Na₂Er₂B₂TeO₁₀ (#14) by r2SCAN → electron density of states mass 0.69 m_e, effective density of conduction states at 300 K 1.4e+19 per cm³, distance to the next conduction band 0.62 eV, hole mass 14 m_e, hole density of states mass 18 m_e, effective density of valence states at 300 K 1.9e+21 per cm³
TlNO2 (P3121) by r2SCAN → electron density of states mass 1.2 m_e, effective density of conduction states at 300 K 3.2e+19 per cm³, distance to the next conduction band 0.39 eV, hole mass 2.9 m_e, hole density of states mass 7.5 m_e, effective density of valence states at 300 K 5.2e+20 per cm³
C₁₀H₆O₂N₂F₆ (#2) by r2SCAN+rVV10 → electron density of states mass 3.9 m_e, effective density of conduction states at 300 K 1.9e+20 per cm³, distance to the next conduction band 0.67 eV, hole mass 6.0 m_e, hole density of states mass 6.0 m_e, effective density of valence states at 300 K 3.6e+20 per cm³
ordered K₁.₅Li₀.₅BeH₄ (#164) by r2SCAN → electron density of states mass 1.0 m_e, effective density of conduction states at 300 K 2.5e+19 per cm³, distance to the next conduction band 0.89 eV, hole mass 1.9 m_e, hole density of states mass 3.2 m_e, effective density of valence states at 300 K 1.4e+20 per cm³
C₂₂H₂₆Cl₂N₆Pd (#2) by r2SCAN+rVV10 → electron density of states mass 11 m_e, effective density of conduction states at 300 K 8.7e+20 per cm³, distance to the next conduction band 0.03 eV, hole mass 19 m_e, hole density of states mass 13 m_e, effective density of valence states at 300 K 1.1e+21 per cm³
K₄Pa₃NpO₁₂ (#229) by r2SCAN → electron density of states mass 28 m_e, effective density of conduction states at 300 K 3.8e+21 per cm³, distance to the next conduction band of its spin 0.00 eV, hole density of states mass 17 m_e, effective density of valence states at 300 K 1.8e+21 per cm³, distance to the next valence band of its spin 0.49 eV
LaGaGe2O7 (P21/c) by r2SCAN → electron density of states mass 0.39 m_e, effective density of conduction states at 300 K 6.1e+18 per cm³, distance to the next conduction band 1.17 eV, hole mass 3.6 m_e, hole density of states mass 5.2 m_e, effective density of valence states at 300 K 3e+20 per cm³
Cs₂KSn₂F₇ (#12) by r2SCAN → electron density of states mass 0.68 m_e, effective density of conduction states at 300 K 1.4e+19 per cm³, distance to the next conduction band 0.75 eV, hole mass 3.0 m_e, hole density of states mass 2.8 m_e, effective density of valence states at 300 K 1.2e+20 per cm³
IrSiTe (#14) by r2SCAN → electron density of states mass 1.4 m_e, effective density of conduction states at 300 K 4.3e+19 per cm³, distance to the next conduction band 0.00 eV, hole mass 0.40 m_e, hole density of states mass 0.87 m_e, effective density of valence states at 300 K 2e+19 per cm³
K2FeP2O7 (P-421m) by r2SCAN+U → electron density of states mass 20 m_e, effective density of conduction states at 300 K 2.3e+21 per cm³, distance to the next conduction band of its spin 0.22 eV, hole density of states mass 29 m_e, effective density of valence states at 300 K 3.9e+21 per cm³, distance to the next valence band of its spin 1.30 eV
BaSeS₂ (#113) by r2SCAN+rVV10 → electron density of states mass 0.78 m_e, effective density of conduction states at 300 K 1.7e+19 per cm³, distance to the next conduction band 0.24 eV, hole mass 1.5 m_e, hole density of states mass 2.1 m_e, effective density of valence states at 300 K 7.8e+19 per cm³
CaPb₂SnCl₈ (#10) by r2SCAN+rVV10 → electron density of states mass 1.6 m_e, effective density of conduction states at 300 K 5.2e+19 per cm³, distance to the next conduction band 0.12 eV, hole mass 1.3 m_e, hole density of states mass 1.6 m_e, effective density of valence states at 300 K 5e+19 per cm³
KCoI3 (P63/mmc) by r2SCAN+U+rVV10 → electron density of states mass 7.0 m_e, effective density of conduction states at 300 K 4.7e+20 per cm³, distance to the next conduction band of its spin 0.00 eV, hole mass 1.1 m_e, hole density of states mass 1.1 m_e, effective density of valence states at 300 K 2.7e+19 per cm³
Li₇N₂H (#166) by r2SCAN → electron density of states mass 1.1 m_e, effective density of conduction states at 300 K 2.7e+19 per cm³, distance to the next conduction band 1.62 eV, hole mass 1.6 m_e, hole density of states mass 4.3 m_e, effective density of valence states at 300 K 2.2e+20 per cm³
Rb2Sc2HfS6 (C2/m) by r2SCAN+rVV10 → electron density of states mass 1.7 m_e, effective density of conduction states at 300 K 5.4e+19 per cm³, distance to the next conduction band 0.29 eV, hole mass 0.70 m_e, hole density of states mass 2.0 m_e, effective density of valence states at 300 K 6.9e+19 per cm³
Cs₂Al(NO₃)₅ (#152) by r2SCAN → electron density of states mass 11 m_e, effective density of conduction states at 300 K 9e+20 per cm³, distance to the next conduction band 0.00 eV, hole density of states mass 23 m_e, effective density of valence states at 300 K 2.7e+21 per cm³, distance to the next valence band 0.00 eV
BiIn₂IrO₈ (#65) by r2SCAN → electron density of states mass 6.4 m_e, effective density of conduction states at 300 K 4e+20 per cm³, distance to the next conduction band of its spin 0.45 eV, hole mass 6.5 m_e, hole density of states mass 7.9 m_e, effective density of valence states at 300 K 5.5e+20 per cm³
C₆H₄ClIO (#14) by r2SCAN+rVV10 → electron density of states mass 4.1 m_e, effective density of conduction states at 300 K 2.1e+20 per cm³, distance to the next conduction band 0.00 eV, hole mass 2.9 m_e, hole density of states mass 3.0 m_e, effective density of valence states at 300 K 1.3e+20 per cm³
PmBr2F (R3m) by r2SCAN+rVV10 → electron density of states mass 1.1 m_e, effective density of conduction states at 300 K 2.8e+19 per cm³, distance to the next conduction band 1.10 eV, hole mass 1.1 m_e, hole density of states mass 1.6 m_e, effective density of valence states at 300 K 5.1e+19 per cm³
YOS (Cmce) by r2SCAN → electron density of states mass 5.9 m_e, effective density of conduction states at 300 K 3.6e+20 per cm³, distance to the next conduction band 0.00 eV, hole mass 0.61 m_e, hole density of states mass 1.1 m_e, effective density of valence states at 300 K 2.8e+19 per cm³
Li6NiCo(CO3)2(PO4)2 (Pm) by r2SCAN+U → electron density of states mass 19 m_e, effective density of conduction states at 300 K 2.1e+21 per cm³, distance to the next conduction band of its spin 0.18 eV, hole density of states mass 18 m_e, effective density of valence states at 300 K 2e+21 per cm³, distance to the next valence band of its spin 0.00 eV
ordered Cs₀.₅Rb₀.₅VBr₄ (#148) by r2SCAN+U+rVV10 → electron density of states mass 6.9 m_e, effective density of conduction states at 300 K 4.5e+20 per cm³, distance to the next conduction band of its spin 0.01 eV, distance to the conduction bottom of the other spin 0.96 eV, hole mass 8.2 m_e, hole density of states mass 7.8 m_e
BiF4 (I4/mmm) by r2SCAN+rVV10 → electron density of states mass 7.7 m_e, effective density of conduction states at 300 K 5.4e+20 per cm³, distance to the next conduction band 4.19 eV, hole mass 1.8 m_e, hole density of states mass 4.4 m_e, effective density of valence states at 300 K 2.3e+20 per cm³
CeSi₃N₅ (#19) by r2SCAN → electron density of states mass 33 m_e, effective density of conduction states at 300 K 4.8e+21 per cm³, distance to the next conduction band of its spin 0.00 eV, distance to the conduction bottom of the other spin 0.77 eV, hole density of states mass 29 m_e, effective density of valence states at 300 K 3.8e+21 per cm³